Relaxed structures from a DFT study of Nb on Al's site in Ga3AlAs4 (P-43m)

They can include metastable forms and reference structures, such as a clean host or a free molecule. Learned potentials proposed many of the starting structures, and made any amorphous part.

A periodic cell (Al11As48Ga36Nb, charge +1, atomic moments summing to 0.7 μB), relaxed in r2SCAN with forces of up to 0.11 eV/Å left:
96
Lattice="5.6712 11.3425 5.6712 5.6712 5.6712 -11.3425 -5.6712 11.3425 -5.6712" pbc="T T T"
As 1.437 18.478 -15.56
Ga 0.019 14.137 -14.143
Ga 2.86 16.98 -14.147
As 4.255 12.758 -12.756
As 4.256 18.435 -12.751
As 4.249 24.081 -12.763
As 1.411 15.591 -12.745
Ga 2.808 8.538 -11.314
Al 0 11.338 -11.326
Al 5.671 11.346 -11.34
Ga -2.825 14.171 -11.339
Ga 2.844 14.176 -11.335
Al 0.002 17.014 -11.332
Al 5.671 17.002 -11.339
Ga 2.829 19.847 -11.334
Al 5.669 22.671 -11.342
As 4.25 9.941 -9.918
As 1.419 12.758 -9.926
As 7.085 12.76 -9.925
As -1.417 15.596 -9.926
As 4.255 15.596 -9.92
As 1.415 18.43 -9.919
As 4.257 21.26 -9.924
As 7.088 24.079 -9.921
Ga 2.809 5.695 -8.475
Ga 0.001 8.501 -8.495
Ga 5.649 8.543 -8.471
Ga 8.496 11.334 -8.515
Ga -2.811 11.366 -8.532
Ga 2.83 11.351 -8.495
Ga 0.001 14.175 -8.514
Ga 5.667 14.174 -8.506
Ga 2.832 17.009 -8.504
Ga 5.668 19.844 -8.501
Ga 2.836 22.667 -8.504
As 4.256 7.088 -7.076
As 1.414 9.926 -7.084
As 7.089 9.938 -7.069
As -1.412 12.757 -7.085
As 4.254 12.761 -7.083
As 1.412 15.589 -7.092
As 7.08 15.591 -7.077
As 4.252 18.426 -7.089
As 1.411 21.261 -7.088
As 7.078 21.274 -7.087
As 4.251 24.078 -7.078
Al 0.01 5.674 -5.673
Ga 2.826 8.506 -5.667
Al 0.006 11.343 -5.668
Al 5.658 11.342 -5.663
Ga 8.481 14.139 -5.687
Ga -2.81 14.207 -5.693
Ga 2.83 14.176 -5.673
Al -0.001 17.007 -5.686
Al 5.66 17.009 -5.67
Ga 2.829 19.842 -5.678
Ga -2.811 8.471 -5.647
As 1.411 7.09 -4.25
As -1.411 9.923 -4.258
As 4.247 9.92 -4.255
As 1.417 12.758 -4.253
As -1.408 15.602 -4.253
As 4.251 15.591 -4.257
As 1.422 18.409 -4.267
As 7.08 18.425 -4.257
As 4.254 21.248 -4.252
As 7.081 12.743 -4.243
As 9.902 15.546 -4.216
Ga 0.023 2.869 -2.864
Ga -0.019 19.806 -2.869
Ga -2.828 5.665 -2.827
Ga 2.843 5.68 -2.84
Ga 0.002 8.506 -2.826
Ga 5.666 8.505 -2.838
Ga 2.835 11.339 -2.837
Ga 0.002 14.173 -2.838
Ga 5.665 14.174 -2.84
Ga 2.831 16.996 -2.836
As 1.438 21.214 -1.453
As 1.42 4.269 -1.419
As 4.254 7.09 -1.417
As 1.417 9.927 -1.416
As 4.251 12.758 -1.419
As 1.413 15.588 -1.413
As 7.088 15.579 -1.412
As 4.254 18.414 -1.422
Nb 0 0 0.002
Ga 2.829 8.502 -0.005
Al 5.668 11.339 -0.011
Ga 2.84 14.175 -0.002
As 4.259 9.918 1.405
As 1.416 12.762 1.417
As 7.082 12.755 1.409
As 4.254 15.608 1.404
Ga 2.81 11.303 2.81
As 4.229 12.806 4.222

A periodic cell (Al5As24Ga18Nb, charge +1, net moment 1 μB), relaxed in HSE06 with forces of up to 0.14 eV/Å left:
48
Lattice="-5.6712 -5.6712 5.6712 -5.6712 5.6712 5.6712 -5.6712 0 -11.3425" pbc="T T T"
As -7.065 1.409 -7.094
Ga -8.466 -2.795 -5.701
Al -5.651 0.005 -5.672
Ga -8.481 2.804 -5.655
As -7.07 -1.402 -4.261
As -9.915 1.401 -4.258
As -9.898 -4.188 -4.238
Ga -2.852 -0.024 -2.856
Ga -11.359 -2.794 -2.811
Ga -8.496 -0.006 -2.837
Ga -11.304 2.803 -2.816
Ga -5.67 2.834 -2.836
As -7.093 -4.245 -1.431
As -9.917 -1.404 -1.407
As -4.26 -1.422 -1.422
As -12.752 1.409 -1.41
As -7.086 1.419 -1.428
As -9.918 4.257 -1.418
Ga -8.504 -2.837 -0.007
Al -11.333 0.003 0.008
Al -5.675 0.003 -0.02
Ga -8.503 2.83 -0.008
As -9.917 -4.245 1.415
As -12.748 -1.423 1.407
As -7.09 -1.404 1.395
As -9.92 1.42 1.413
As -4.257 1.412 1.397
As -7.09 4.257 1.404
Ga -5.65 -2.795 2.797
Ga -14.157 -0.026 2.839
Ga -8.512 -0.006 2.823
Ga -2.84 0.026 2.836
Ga -11.339 2.833 2.82
Ga -5.704 2.806 2.804
As -7.108 -4.19 4.226
As -9.939 -1.4 4.247
As -4.244 -1.403 4.243
As -7.093 1.401 4.244
As -4.254 4.2 4.245
Ga -8.531 2.799 5.64
Nb -5.674 -5.651 5.674
Ga -8.542 -2.795 5.684
Al -11.36 0.005 5.658
Al -5.67 0.005 5.666
As -7.096 -1.4 7.088
As -9.945 1.404 7.084
As -7.094 4.191 7.093
Ga -8.499 0.027 8.495

A periodic cell (Al5As24Ga18Nb, net moment 2 μB), relaxed in HSE06 with forces of up to 0.10 eV/Å left:
48
Lattice="-5.6712 -5.6712 5.6712 -5.6712 5.6712 5.6712 -5.6712 0 -11.3425" pbc="T T T"
As -7.074 1.408 -7.099
Ga -8.484 -2.809 -5.673
Al -5.659 0.003 -5.685
Ga -8.491 2.815 -5.677
As -7.068 -1.398 -4.257
As -9.926 1.417 -4.255
As -9.88 -4.199 -4.21
Ga -14.161 -0.002 -2.85
Ga -2.853 0.005 -2.856
Ga -11.341 -2.807 -2.819
Ga -5.671 -2.832 -2.836
Ga -8.508 0.001 -2.841
Ga -11.342 2.814 -2.816
As -7.083 -4.247 -1.405
As -9.928 -1.393 -1.399
As -4.251 -1.419 -1.423
As -12.761 1.404 -1.4
As -7.089 1.421 -1.428
As -9.918 4.251 -1.42
Ga -8.508 -2.827 -0.003
Al -11.346 0.004 0.023
Al -5.67 0.005 -0.024
Ga -8.507 2.833 -0.002
As -9.932 -4.246 1.401
As -12.763 -1.421 1.42
As -7.088 -1.394 1.396
As -9.924 1.42 1.424
As -4.255 1.404 1.398
As -7.096 4.251 1.417
Ga -11.344 -2.832 2.832
Ga -5.674 -2.807 2.815
Ga -8.507 0.001 2.838
Ga -2.856 -0.003 2.85
Ga -5.673 2.817 2.814
Ga -14.162 0.004 2.851
As -7.134 -4.2 4.206
As -4.218 4.211 4.215
As -9.946 -1.397 4.255
As -4.264 -1.412 4.264
As -7.088 1.417 4.252
Nb -5.678 -5.662 5.677
Ga -8.53 -2.809 5.668
Al -11.356 0.004 5.683
Al -5.672 0.006 5.671
Ga -8.527 2.812 5.673
As -7.081 -1.411 7.076
As -9.941 1.406 7.098
As -7.135 4.203 7.132

A periodic cell (Al5As24Ga18Nb, charge -2, net moment 2 μB), relaxed in HSE06:
48
Lattice="-5.6712 -5.6712 5.6712 -5.6712 5.6712 5.6712 -5.6712 0 -11.3425" pbc="T T T"
As -9.951 -1.405 -7.06
As -7.057 1.403 -7.121
Ga -8.496 -2.809 -5.658
Al -5.654 0.019 -5.691
Ga -8.487 2.827 -5.722
Nb -11.397 5.562 -5.607
As -9.886 -4.246 -4.267
As -7.067 -1.368 -4.26
As -9.926 1.433 -4.269
Ga -11.304 -2.831 -2.864
Ga -14.141 -0.017 -2.864
Ga -5.679 -2.814 -2.837
Ga -8.513 0.028 -2.845
Ga -2.836 0.024 -2.84
Ga -11.36 2.809 -2.806
As -15.535 -1.404 -1.469
As -7.082 -4.231 -1.4
As -9.929 -1.385 -1.409
As -4.249 -1.423 -1.417
As -12.766 1.391 -1.386
As -7.08 1.435 -1.425
As -9.919 4.255 -1.425
Ga -8.504 -2.803 -0.006
Al -11.352 -0.004 0.023
Al -5.665 0.008 -0.02
Ga -8.51 2.836 -0.002
As -9.925 -4.23 1.395
As -12.765 -1.432 1.42
As -7.084 -1.381 1.4
As -9.94 1.434 1.422
As -4.248 1.41 1.384
As -7.098 4.247 1.419
As -1.554 -1.505 1.536
Ga -11.334 -2.823 2.83
Ga -5.687 -2.821 2.84
Ga -14.169 0.022 2.831
Ga -8.502 0.029 2.834
Ga -5.634 2.839 2.825
Ga -2.878 0.004 2.862
As -7.087 -4.248 4.233
As -9.938 -1.381 4.251
As -7.08 1.43 4.255
Ga -8.497 -2.823 5.633
Al -11.362 0.004 5.685
Al -5.677 -0.003 5.674
Ga -8.55 2.791 5.691
As -7.065 -1.419 7.059
As -9.959 1.382 7.113

A periodic cell (Al5As24Ga18Nb, charge -3, net moment 1 μB), relaxed in HSE06 with forces of up to 0.13 eV/Å left:
48
Lattice="-5.6712 -5.6712 5.6712 -5.6712 5.6712 5.6712 -5.6712 0 -11.3425" pbc="T T T"
As -9.935 -1.39 -7.072
As -7.043 1.421 -7.121
Ga -8.493 2.862 -5.758
Ga -8.488 -2.811 -5.679
Al -5.639 0.026 -5.694
Nb -11.478 5.499 -5.512
As -9.883 -4.275 -4.32
As -7.061 -1.355 -4.274
As -9.91 1.443 -4.291
Ga -11.267 -2.852 -2.895
Ga -14.125 -0.031 -2.876
Ga -8.499 0.043 -2.855
Ga -5.667 -2.791 -2.849
Ga -2.816 0.038 -2.846
Ga -11.325 2.803 -2.809
As -7.077 -4.22 -1.417
As -9.928 -1.371 -1.426
As -4.243 -1.401 -1.423
As -15.574 -1.321 -1.431
As -12.746 1.393 -1.399
As -7.061 1.447 -1.435
As -9.903 4.272 -1.435
Ga -8.489 -2.768 -0.025
Al -11.338 0.002 0.02
Al -5.658 0.017 -0.024
Ga -8.501 2.85 -0.009
As -9.905 -4.214 1.383
As -12.751 -1.428 1.409
As -7.066 -1.373 1.395
As -9.928 1.437 1.417
As -4.244 1.438 1.375
As -7.094 4.264 1.41
As -1.619 -1.574 1.595
Ga -11.313 -2.797 2.823
Ga -5.666 -2.826 2.837
Ga -14.153 0.031 2.808
Ga -8.484 0.037 2.822
Ga -5.606 2.882 2.833
Ga -2.868 0.055 2.851
As -7.025 -4.282 4.239
As -9.916 -1.364 4.249
As -7.06 1.441 4.243
Ga -8.462 -2.841 5.599
Al -11.361 0.011 5.669
Al -5.671 -0.003 5.669
Ga -8.556 2.778 5.658
As -7.047 -1.44 7.043
As -9.95 1.374 7.101

A periodic cell (Al5As24Ga18Nb, charge -1, net moment 1 μB), relaxed in HSE06:
48
Lattice="-5.6712 -5.6712 5.6712 -5.6712 5.6712 5.6712 -5.6712 0 -11.3425" pbc="T T T"
As -7.058 1.403 -7.118
Ga -8.494 -2.807 -5.663
Al -5.651 0.006 -5.699
Ga -8.493 2.804 -5.709
As -7.059 -1.387 -4.265
As -9.924 1.411 -4.262
As -9.888 -4.221 -4.231
Ga -11.318 -2.806 -2.838
Ga -5.668 -2.827 -2.839
Ga -14.168 -0.007 -2.844
Ga -8.507 0.004 -2.846
Ga -2.838 0.007 -2.849
Ga -11.362 2.807 -2.828
As -7.085 -4.245 -1.412
As -9.927 -1.384 -1.396
As -4.24 -1.429 -1.424
As -12.764 1.401 -1.392
As -7.084 1.423 -1.43
As -9.918 4.243 -1.431
Ga -8.507 -2.824 -0.007
Al -11.353 0.003 0.025
Al -5.656 0.004 -0.034
Ga -8.504 2.839 -0.006
As -9.927 -4.248 1.399
As -12.768 -1.432 1.413
As -7.082 -1.386 1.382
As -9.925 1.425 1.418
As -4.241 1.403 1.38
As -7.09 4.244 1.419
Ga -11.341 -2.828 2.826
Ga -5.688 -2.806 2.824
Ga -14.169 0.006 2.836
Ga -8.502 0.004 2.832
Ga -2.84 -0.009 2.83
Ga -5.646 2.808 2.816
As -7.116 -4.221 4.218
As -9.953 -1.382 4.249
As -7.086 1.411 4.25
As -4.221 4.218 4.216
As -4.257 -1.4 4.257
Ga -8.517 -2.805 5.64
Al -11.362 0.007 5.686
Al -5.672 -0.001 5.667
Ga -8.519 2.802 5.695
As -7.085 -1.404 7.076
As -9.953 1.399 7.104
As -7.118 4.215 7.113
Nb -11.338 -0.004 11.337

A periodic cell (Al5As24Ga18Nb, charge -1, net moment 3 μB), relaxed in HSE06:
48
Lattice="-5.6712 -5.6712 5.6712 -5.6712 5.6712 5.6712 -5.6712 0 -11.3425" pbc="T T T"
As -9.949 -1.422 -7.062
As -7.057 1.397 -7.116
Ga -8.496 -2.822 -5.659
Al -5.644 0.009 -5.686
Ga -8.475 2.817 -5.711
Nb -11.361 5.538 -5.649
As -9.895 -4.235 -4.262
As -7.071 -1.378 -4.265
As -9.927 1.44 -4.27
Ga -11.314 -2.836 -2.86
Ga -14.128 -0.006 -2.88
Ga -5.672 -2.811 -2.842
Ga -8.51 0.021 -2.85
Ga -2.838 0.028 -2.843
Ga -11.361 2.816 -2.811
As -15.49 -1.452 -1.515
As -7.085 -4.231 -1.412
As -9.931 -1.387 -1.419
As -4.247 -1.416 -1.423
As -12.765 1.398 -1.394
As -7.081 1.432 -1.435
As -9.913 4.257 -1.433
Ga -8.502 -2.796 -0.009
Al -11.344 0.003 0.016
Al -5.668 0.009 -0.028
Ga -8.505 2.843 -0.007
As -9.919 -4.229 1.396
As -12.763 -1.419 1.412
As -7.076 -1.384 1.4
As -9.928 1.43 1.419
As -4.247 1.407 1.384
As -7.099 4.255 1.42
As -1.548 -1.494 1.528
Ga -11.336 -2.813 2.826
Ga -5.688 -2.831 2.837
Ga -14.169 0.026 2.828
Ga -8.498 0.019 2.832
Ga -5.644 2.829 2.808
Ga -2.883 0.001 2.866
As -7.092 -4.239 4.236
As -9.931 -1.385 4.251
As -7.081 1.439 4.253
Ga -8.501 -2.83 5.637
Al -11.364 0.002 5.673
Al -5.669 0.001 5.664
Ga -8.547 2.803 5.689
As -7.055 -1.426 7.045
As -9.955 1.387 7.104

A periodic cell (Al5As24Ga18Nb, charge +2), relaxed in DD-RSH-CAM with forces of up to 0.15 eV/Å left:
48
Lattice="-5.6712 -5.6712 5.6712 -5.6712 5.6712 5.6712 -5.6712 0 -11.3425" pbc="T T T"
As -9.924 -1.404 -7.087
As -7.08 1.417 -7.075
Nb -11.349 -5.641 -5.663
Ga -8.462 -2.796 -5.714
Al -5.669 0.001 -5.657
Ga -8.48 2.814 -5.619
As -7.079 -1.416 -4.25
As -9.923 1.399 -4.258
As -12.754 4.243 -4.253
As -9.911 -4.225 -4.234
Ga -2.879 -0.042 -2.87
Ga -11.385 -2.79 -2.799
Ga -8.498 -0.009 -2.832
Ga -11.274 2.812 -2.803
Ga -5.677 2.826 -2.831
As -7.083 -4.248 -1.419
As -9.914 -1.416 -1.411
As -4.28 -1.409 -1.412
As -12.745 1.415 -1.416
As -7.09 1.412 -1.42
As -9.922 4.269 -1.397
Ga -8.507 -2.851 -0.002
Al -11.323 0.002 -0.001
Al -5.694 0.001 -0.002
Ga -8.507 2.82 -0.002
As -9.931 -4.247 1.415
As -12.735 -1.408 1.409
As -7.101 -1.417 1.409
As -9.923 1.411 1.415
As -4.273 1.415 1.412
As -7.094 4.27 1.395
Ga -5.631 -2.791 2.795
Ga -8.517 -0.009 2.829
Ga -11.338 2.824 2.825
Ga -5.741 2.813 2.798
Ga -14.138 -0.043 2.866
Ga -2.863 0.051 2.862
As -7.102 -4.229 4.234
As -9.937 -1.415 4.248
As -7.09 1.399 4.254
As -4.272 4.254 4.258
Ga -8.536 2.81 5.614
Ga -8.553 -2.797 5.709
Al -11.346 0.001 5.656
Al -5.671 0.01 5.669
As -7.092 -1.4 7.084
As -9.935 1.415 7.078
Ga -8.48 0.051 8.477

A periodic cell (Al5As24Ga18Nb, charge +1, net moment 1 μB), relaxed in DD-RSH-CAM with forces of up to 0.12 eV/Å left:
48
Lattice="-5.6712 -5.6712 5.6712 -5.6712 5.6712 5.6712 -5.6712 0 -11.3425" pbc="T T T"
As -7.062 1.404 -7.093
Ga -8.465 -2.795 -5.702
Al -5.65 0.005 -5.671
Ga -8.48 2.803 -5.656
As -7.066 -1.399 -4.263
As -9.918 1.399 -4.261
As -9.9 -4.188 -4.241
Ga -2.852 -0.024 -2.855
Ga -11.359 -2.793 -2.81
Ga -8.497 -0.005 -2.837
Ga -11.304 2.803 -2.814
Ga -5.67 2.835 -2.836
As -7.091 -4.247 -1.429
As -9.919 -1.401 -1.405
As -4.262 -1.419 -1.419
As -12.75 1.405 -1.407
As -7.084 1.417 -1.425
As -9.921 4.26 -1.415
Ga -8.504 -2.837 -0.007
Al -11.333 0.003 0.008
Al -5.675 0.004 -0.02
Ga -8.503 2.832 -0.008
As -9.919 -4.247 1.413
As -12.746 -1.42 1.404
As -7.088 -1.401 1.392
As -9.922 1.418 1.41
As -4.258 1.408 1.395
As -7.088 4.26 1.402
Ga -5.65 -2.795 2.796
Ga -14.158 -0.025 2.838
Ga -8.512 -0.005 2.823
Ga -2.839 0.023 2.835
Ga -11.338 2.834 2.821
Ga -5.704 2.806 2.803
As -7.106 -4.191 4.229
As -9.943 -1.397 4.249
As -4.248 -1.401 4.246
As -7.089 1.399 4.247
As -4.258 4.201 4.249
Ga -8.533 2.798 5.64
Nb -5.675 -5.65 5.675
Ga -8.543 -2.795 5.684
Al -11.36 0.005 5.657
Al -5.669 0.005 5.666
As -7.093 -1.399 7.085
As -9.948 1.4 7.082
As -7.091 4.191 7.09
Ga -8.5 0.024 8.496

A periodic cell (Al5As24Ga18Nb, net moment 2 μB), relaxed in DD-RSH-CAM:
48
Lattice="-5.6712 -5.6712 5.6712 -5.6712 5.6712 5.6712 -5.6712 0 -11.3425" pbc="T T T"
As -7.071 1.404 -7.097
Ga -8.483 -2.808 -5.674
Al -5.659 0.003 -5.685
Ga -8.49 2.814 -5.678
As -7.065 -1.395 -4.26
As -9.928 1.415 -4.258
As -9.881 -4.2 -4.211
Ga -14.161 -0.002 -2.851
Ga -2.854 0.005 -2.857
Ga -11.341 -2.806 -2.818
Ga -5.67 -2.832 -2.836
Ga -8.509 0 -2.842
Ga -11.342 2.814 -2.815
As -7.08 -4.249 -1.402
As -9.931 -1.39 -1.396
As -4.253 -1.417 -1.42
As -12.758 1.4 -1.396
As -7.087 1.418 -1.426
As -9.921 4.254 -1.418
Ga -8.508 -2.827 -0.003
Al -11.346 0.005 0.024
Al -5.67 0.005 -0.025
Ga -8.507 2.833 -0.002
As -9.935 -4.248 1.398
As -12.762 -1.419 1.418
As -7.085 -1.39 1.393
As -9.926 1.418 1.422
As -4.257 1.401 1.394
As -7.094 4.254 1.415
Ga -11.344 -2.832 2.832
Ga -5.674 -2.805 2.814
Ga -8.506 0.001 2.839
Ga -2.856 -0.003 2.85
Ga -5.672 2.816 2.813
Ga -14.161 0.004 2.852
As -7.133 -4.201 4.207
As -4.219 4.212 4.216
As -9.949 -1.394 4.257
As -4.267 -1.41 4.267
As -7.086 1.415 4.255
Nb -5.678 -5.661 5.677
Ga -8.531 -2.809 5.668
Al -11.357 0.003 5.683
Al -5.673 0.007 5.671
Ga -8.528 2.811 5.673
As -7.078 -1.408 7.074
As -9.945 1.403 7.097
As -7.134 4.203 7.131

A periodic cell (Al5As24Ga18Nb, charge -2, net moment 2 μB), relaxed in DD-RSH-CAM:
48
Lattice="-5.6712 -5.6712 5.6712 -5.6712 5.6712 5.6712 -5.6712 0 -11.3425" pbc="T T T"
As -9.954 -1.404 -7.057
As -7.056 1.401 -7.118
Ga -8.492 -2.807 -5.661
Al -5.654 0.019 -5.691
Ga -8.485 2.827 -5.718
Nb -11.4 5.56 -5.604
As -9.884 -4.242 -4.268
As -7.064 -1.366 -4.262
As -9.929 1.432 -4.272
Ga -11.305 -2.831 -2.862
Ga -14.138 -0.018 -2.866
Ga -5.679 -2.816 -2.837
Ga -8.513 0.029 -2.846
Ga -2.837 0.025 -2.84
Ga -11.356 2.809 -2.804
As -15.534 -1.406 -1.47
As -7.079 -4.234 -1.398
As -9.931 -1.385 -1.408
As -4.253 -1.419 -1.416
As -12.763 1.388 -1.385
As -7.078 1.432 -1.422
As -9.92 4.259 -1.422
Ga -8.504 -2.805 -0.006
Al -11.351 -0.005 0.022
Al -5.666 0.008 -0.02
Ga -8.51 2.834 -0.002
As -9.928 -4.233 1.392
As -12.762 -1.429 1.418
As -7.081 -1.38 1.398
As -9.942 1.43 1.419
As -4.251 1.41 1.383
As -7.098 4.251 1.417
As -1.558 -1.51 1.538
Ga -11.334 -2.825 2.831
Ga -5.685 -2.819 2.837
Ga -14.167 0.023 2.832
Ga -8.5 0.029 2.835
Ga -5.637 2.841 2.823
Ga -2.881 0.005 2.864
As -7.086 -4.245 4.232
As -9.94 -1.379 4.253
As -7.077 1.43 4.257
Ga -8.499 -2.823 5.634
Al -11.362 0.003 5.685
Al -5.677 -0.002 5.674
Ga -8.553 2.79 5.686
As -7.062 -1.419 7.056
As -9.96 1.379 7.111

A periodic cell (Al5As24Ga18Nb, charge -4), relaxed in DD-RSH-CAM with forces of up to 0.22 eV/Å left:
48
Lattice="-5.6712 -5.6712 5.6712 -5.6712 5.6712 5.6712 -5.6712 0 -11.3425" pbc="T T T"
As -7.041 1.389 -7.135
Ga -8.487 2.819 -5.765
Al -5.643 -0.001 -5.701
Ga -8.551 -2.834 -5.643
Nb -11.455 5.42 -5.531
As -9.962 -4.354 -4.355
As -7.074 -1.366 -4.285
As -9.935 1.43 -4.295
Ga -11.268 -2.873 -2.912
Ga -5.677 -2.794 -2.855
Ga -14.156 -0.023 -2.851
Ga -8.527 0.017 -2.864
Ga -2.82 0.05 -2.825
Ga -11.361 2.797 -2.816
As -7.074 1.423 -1.452
As -7.083 -4.238 -1.418
As -15.582 -1.38 -1.426
As -9.964 -1.373 -1.42
As -4.259 -1.419 -1.422
As -12.77 1.395 -1.373
As -9.916 4.255 -1.448
Ga -8.504 -2.765 -0.04
Al -11.359 -0.007 0.028
Al -5.679 -0.006 -0.039
Ga -8.506 2.846 -0.021
As -9.91 -4.236 1.364
As -12.77 -1.44 1.405
As -7.071 -1.389 1.384
As -9.933 1.421 1.411
As -4.269 1.42 1.351
As -7.112 4.254 1.417
As -1.635 -1.561 1.573
Ga -11.322 -2.808 2.807
Ga -14.174 0.039 2.791
Ga -8.495 0.012 2.82
Ga -5.62 2.849 2.823
Ga -5.738 -2.865 2.882
Ga -2.912 0.042 2.856
As -6.997 -4.383 4.328
As -9.939 -1.376 4.251
As -4.307 -1.408 4.283
As -7.081 1.423 4.253
Ga -8.457 -2.865 5.579
Al -11.377 -0.009 5.675
Al -5.705 -0.021 5.685
Ga -8.586 2.76 5.669
As -7.084 -1.451 7.066
As -9.988 1.366 7.12

A periodic cell (Al5As24Ga18Nb, charge -4, net moment 2 μB), relaxed in DD-RSH-CAM:
48
Lattice="-5.6712 -5.6712 5.6712 -5.6712 5.6712 5.6712 -5.6712 0 -11.3425" pbc="T T T"
As -7.085 1.394 -7.133
Ga -8.5 -2.839 -5.671
Al -5.673 0.015 -5.716
Ga -8.507 2.856 -5.747
Nb -11.464 5.525 -5.539
As -9.873 -4.292 -4.276
As -7.075 -1.367 -4.284
As -9.942 1.437 -4.297
Ga -11.285 -2.87 -2.874
Ga -5.693 -2.82 -2.851
Ga -14.126 -0.069 -2.874
Ga -8.524 0.034 -2.869
Ga -2.852 0.021 -2.871
Ga -11.354 2.815 -2.817
As -7.06 -4.241 -1.38
As -9.935 -1.381 -1.421
As -4.263 -1.419 -1.432
As -12.757 1.362 -1.399
As -7.079 1.419 -1.433
As -9.925 4.259 -1.432
Ga -8.505 -2.802 -0.023
Al -11.363 -0.027 0.021
Al -5.671 -0.005 -0.026
Ga -8.524 2.816 -0.015
As -9.95 -4.237 1.353
As -12.765 -1.444 1.421
As -7.086 -1.384 1.39
As -9.955 1.414 1.412
As -4.273 1.405 1.389
As -7.115 4.239 1.401
As -1.62 -1.557 1.57
Ga -5.697 -2.855 2.821
Ga -11.326 -2.835 2.823
Ga -14.151 0.021 2.836
Ga -8.494 0.035 2.828
Ga -5.638 2.875 2.837
Ga -2.914 -0.007 2.864
As -7.078 -4.306 4.211
As -9.938 -1.378 4.245
As -4.309 -1.437 4.288
As -7.075 1.434 4.26
Ga -8.498 -2.869 5.6
Al -11.363 -0.015 5.69
Al -5.694 -0.029 5.675
Ga -8.577 2.783 5.67
As -7.057 -1.477 7.037
As -9.952 1.342 7.11
As -9.903 -1.349 9.896

A periodic cell (Al5As24Ga18Nb, charge -3, net moment 1 μB), relaxed in DD-RSH-CAM:
48
Lattice="-5.6712 -5.6712 5.6712 -5.6712 5.6712 5.6712 -5.6712 0 -11.3425" pbc="T T T"
As -9.942 -1.388 -7.066
As -7.043 1.422 -7.118
Ga -8.493 2.862 -5.754
Ga -8.484 -2.809 -5.684
Al -5.641 0.027 -5.693
Nb -11.479 5.501 -5.512
As -9.879 -4.267 -4.319
As -7.059 -1.356 -4.277
As -9.912 1.442 -4.293
Ga -11.269 -2.851 -2.892
Ga -14.12 -0.028 -2.88
Ga -8.498 0.042 -2.856
Ga -5.666 -2.793 -2.849
Ga -2.818 0.039 -2.848
Ga -11.322 2.802 -2.807
As -7.073 -4.223 -1.414
As -9.929 -1.371 -1.427
As -4.245 -1.397 -1.421
As -15.567 -1.322 -1.438
As -12.741 1.387 -1.396
As -7.059 1.445 -1.432
As -9.907 4.277 -1.432
Ga -8.49 -2.772 -0.025
Al -11.335 -0.001 0.021
Al -5.659 0.017 -0.024
Ga -8.502 2.85 -0.012
As -9.909 -4.217 1.38
As -12.749 -1.426 1.409
As -7.063 -1.374 1.394
As -9.928 1.435 1.414
As -4.248 1.437 1.376
As -7.093 4.265 1.408
As -1.622 -1.577 1.598
Ga -11.312 -2.799 2.824
Ga -5.661 -2.823 2.833
Ga -14.152 0.032 2.81
Ga -8.483 0.036 2.823
Ga -5.609 2.882 2.833
Ga -2.873 0.054 2.857
As -7.026 -4.275 4.235
As -7.057 1.442 4.245
As -9.916 -1.366 4.252
Ga -8.465 -2.842 5.602
Al -11.361 0.007 5.668
Al -5.672 0.001 5.67
Ga -8.559 2.777 5.655
As -7.044 -1.439 7.041
As -9.952 1.37 7.097

A periodic cell (Al5As24Ga18Nb, charge -1, net moment 1 μB), relaxed in DD-RSH-CAM:
48
Lattice="-5.6712 -5.6712 5.6712 -5.6712 5.6712 5.6712 -5.6712 0 -11.3425" pbc="T T T"
As -7.054 1.4 -7.115
Ga -8.491 -2.804 -5.667
Al -5.651 0.006 -5.698
Ga -8.492 2.803 -5.707
As -7.057 -1.385 -4.267
As -9.926 1.408 -4.265
As -9.885 -4.219 -4.23
Ga -2.841 0.005 -2.851
Ga -11.321 -2.803 -2.837
Ga -5.668 -2.828 -2.84
Ga -14.168 -0.007 -2.843
Ga -8.507 0.005 -2.846
Ga -11.358 2.806 -2.826
As -7.081 -4.246 -1.408
As -9.928 -1.383 -1.394
As -4.243 -1.428 -1.422
As -12.76 1.397 -1.39
As -7.082 1.421 -1.426
As -9.921 4.246 -1.428
Ga -8.507 -2.825 -0.007
Al -11.352 0.002 0.025
Al -5.657 0.003 -0.034
Ga -8.505 2.838 -0.006
As -9.931 -4.249 1.397
As -12.765 -1.431 1.41
As -7.08 -1.385 1.38
As -9.927 1.423 1.415
As -4.244 1.4 1.377
As -7.088 4.247 1.416
Ga -11.341 -2.829 2.828
Ga -5.684 -2.803 2.822
Ga -14.165 0.004 2.838
Ga -8.502 0.005 2.831
Ga -2.841 -0.008 2.83
Ga -5.649 2.808 2.814
As -7.118 -4.219 4.215
As -4.223 4.218 4.218
As -9.955 -1.38 4.251
As -4.259 -1.395 4.259
As -7.083 1.408 4.252
Ga -8.518 -2.803 5.643
Al -11.362 0.007 5.685
Al -5.672 0 5.667
Ga -8.521 2.8 5.691
As -7.083 -1.4 7.074
As -9.955 1.396 7.101
As -7.118 4.213 7.113
Nb -11.339 -0.001 11.339
